At the sX-LDA level, AuCu I shows a N(E) within ~0.4 eV of E$_F$ of 0.196 states/eV per atom.
At the DFT-LDA level, La substituting for U in UIr2 [Fd-3m] (1 in 8) shows a N(E) within ~0.4 eV of E$_F$ of 1.688 states/eV per atom, a spin polarization around the Fermi energy of 24.60 % and a maximum atom-resolved spin moment of 0.920 Bohr magnetons.
According to vdW-DF-C09, As on the Si site (As$_{\mathrm{Si}}$) (site 2 of 2) in trigonal Pd$_2$Si (dipalladium silicide) [P31m, No. 157] (substitution level 1/9) has a N(E) within ~0.4 eV of E$_F$ of 0.204 states/eV per atom.
At the DFT-LDA level, cubic CuAl$_2$O$_4$ (copper(II) aluminate) [Fd$\bar{3}$m, No. 227] shows a N(E) within ~0.4 eV of E$_F$ of 0.719 states/eV per atom and a maximum atom-resolved spin moment of 0.000 Bohr magnetons.
According to vdW-DF2, CaRh2Al2 [P4/nmm] has a N(E) within ~0.4 eV of E$_F$ of 0.382 states/eV per atom.
According to r²SCAN+SOC, a neutral Sc self-interstitial (Sc$_{\mathrm{i}}$) in trigonal Sc$_2$AuGa$_3$ [P3m1, No. 156] (36 atoms per supercell) has a N(E) within ~0.4 eV of E$_F$ of 0.364 states/eV per atom.
According to r²SCAN-L, BaCa2Ag3O6 [C2/m] has a N(E) within ~0.4 eV of E$_F$ of 0.177 states/eV per atom.
At the HSE06 hybrid DFT level, FeRuP2 [C2] shows a N(E) within ~0.4 eV of E$_F$ of 0.291 states/eV per atom and a mixing enthalpy with respect to Immm RuP and Immm FeP of 36.55 meV atom⁻¹.
At the AM05 level, Nb2PtRh5 [Fmm2] (close pair) (remark: doubtful: the average over energy may be far from the value at the Fermi level itself, and can even change the other way) shows a N(E) within ~0.4 eV of E$_F$ of 0.607 states/eV per atom.
According to HSE06 hybrid DFT, a neutral Ca vacancy (site 2 of 3) in Ca5Mg [P-6m2] (24-atom cell) has a N(E) within ~0.4 eV of E$_F$ of 0.883 states/eV per atom.
At the DFT-LDA level, a neutral Hf vacancy defect (Vac$_{\mathrm{Hf}}$) (15-fold site) in monoclinic Hf$_2$RuSi$_2$ [C2/m, No. 12] (30 atoms per supercell) shows a N(E) within ~0.4 eV of E$_F$ of 0.528 states/eV per atom.
At the r2SCAN meta-GGA level, a neutral In vacancy defect (Vac$_{\mathrm{In}}$) (site 1 of 2) in tetragonal Ag$_{15}$In$_4$Bi [P4/mmm, No. 123] (40 atoms per supercell) shows a N(E) within ~0.4 eV of E$_F$ of 0.295 states/eV per atom.